Simulation summary

compound; symmetry; system; method; remark; formation energy [eV]
intermetallic Hf3IrAu2Al3; P31m; v_Au^×, relative to the pure elements, supercell of 27 atoms; vdW-DF3-opt2; doubtful: it includes the strain energy of another functional's geometry; 3.22
K2YSbS4; P2/m; Cu_i^×, relative to the pure elements, supercell of 32 atoms; DFT (PBEsol); -; 1.53
intermetallic Rh5Sn7; I4mm; Sn_Rh^× (10-fold site), 36-atom host supercell, Sn-rich regime; rev-vdW-DF2; doubtful: it includes the strain energy of another functional's geometry; 1.83
Ba2MgAu4Si3; P-4m2; neutral Mg-on-Si antisite (4-fold site), 40-atom cell, from the pure elements; r²SCAN+SOC; doubtful: it includes the strain energy of another functional's geometry; -0.19
Ni5Si2 (nickel silicide); Cccm; v_Ni^× (13-fold site), 28-atom host supercell, Si-rich regime; r2SCAN meta-GGA; -; 0.66
Zr5SnSb2 (zirconium tin antimonide); C2/c; H_i^×, relative to the pure elements, supercell of 32 atoms; r2SCAN meta-GGA; -; -0.06
Cd2BiAsO6; Cmc21; Li_i^×, relative to the pure elements, supercell of 40 atoms; HSE06 hybrid DFT; doubtful: it includes the strain energy of another functional's geometry; -0.09
CaLaAgSe3 (calcium lanthanum silver selenide); Cmcm; v_La^×, relative to the pure elements, supercell of 36 atoms; DFT (PBEsol); doubtful: the cell's symmetry or starting geometry may have kept it from a lower structure; 7.43
Y4TeSe2; R-3m; v_Y^× (6-fold site), relative to the pure elements, supercell of 28 atoms; MS0; doubtful: it includes the strain energy of another functional's geometry; 0.73
intermetallic WPt5; R32; v_W^×, 24-atom host supercell, W-rich regime; HSE06 hybrid DFT; doubtful: it includes the strain energy of another functional's geometry; 2.28
intermetallic SrAg5; F-43m; O_i^×, 24-atom host supercell, Ag-rich regime; SCAN; doubtful: it includes the strain energy of another functional's geometry; -2.07
TiTa4NbC6; P3m1; neutral Ta vacancy (site 3 of 4), 48-atom cell, from the pure elements; DFT-LDA; doubtful: it includes the strain energy of another functional's geometry; 4.91
tetragonal perovskite SrNbO3; I4/mcm; H_i^×, relative to the pure elements, supercell of 30 atoms; MACE-MPA-0 (machine-learned potential); -; 0.91
CsCdZn3As3 (cesium cadmium zinc arsenide); Pmm2; v_As^× (next to 2 Cd and 6 Zn), relative to the pure elements, supercell of 32 atoms; r²SCAN+SOC; doubtful: it includes the strain energy of another functional's geometry; 1.43
CdZn2STe2; C222; v_Zn^×, relative to the pure elements, supercell of 24 atoms; DFT (PBEsol); -; 1.63
Al7P6As; R3m; neutral P vacancy (site 3 of 6), 56-atom cell, from the pure elements; r2SCAN meta-GGA; -; 4.54